1. B4CoSc (Cmmm): DFT (r2SCAN) shear modulus 189 GPa, Young's modulus 447 GPa
2. Li2Mn2O5 (C2): r2SCAN+U energy of formation -2.06 eV per atom
3. CaBeF4 (Cmcm): DFT-PBE net moment 0.00 μB per atom
4. Cs2F5O2Ta (P1): DFT (r2SCAN) energy of formation -2.95 eV per atom